Computed values

Crystal & Space group & Theory & Remark & Result \\
\hline
In3CoHo8 & P6_3mc & DFT-r2SCAN & - & shear modulus 34.1 GPa; Young's modulus 85.3 GPa; Poisson ratio 0.25; density 9.02 g/cm³; hydrostatic bulk modulus 56.6 GPa; universal anisotropy index 0.27 \\
V2GeC & R3m & DFT-r2SCAN & metallic, and in good metals electrons carry most of the heat & electronic thermal conductivity by Wiedemann Franz at 300 K 27 W/(m K); bulk over shear modulus 1.81; longitudinal sound speed 7.26 km/s; transverse sound speed 4.09 km/s; mean sound speed 4.55 km/s; Debye temperature 597 K; minimum lattice thermal conductivity 1.7 W/(m K) \\
Au3In & I4/mmm & DFT-r2SCAN & - & field gradient Vzz (In) 1.04 ×10²¹ V/m²; field gradient's asymmetry (In) 0.00; quadrupole coupling size (In) 19.4 MHz; highest NQR line (In) 3.23 MHz \\
SiSe2O6 & P2_1/c & DFT-HSE06 & - & computed least direct gap 6.27 eV; computed band gap with spin-orbit coupling 6.22 eV \\
Tc3Nb2Ta & P4/mmm & DFT-r2SCAN & - & wavelength (dip in reflectance) 430 nm; reflectance (dip in reflectance) 57 % \\
Sn4AgCu & C2/c & DFT-r2SCAN & - & computed band gap with spin-orbit coupling 0.00 eV \\
GaPt2Y & P6_3/mmc & DFT-r2SCAN & - & mean Bader charge (Y) 1.83 e; mean Bader charge (Pt) -1.20 e; mean Bader charge (Ga) 0.57 e \\
IrFe3Y2 & P6_3/mmc & DFT-r2SCAN & - & volume 17 Å³ per atom \\